DFT results

We ran PBEsol on a slab model of the (100) surface of Ag₄In₅ (about 10 Å thick, with Au for the outermost In) (remark: doubtful: the cells may differ in a second way, such as a distortion that only some of them made, so their differences needn't come from the stated change) and found that its average DOS within approximately ±0.2 eV of the Fermi level is 0.443 states/eV per atom.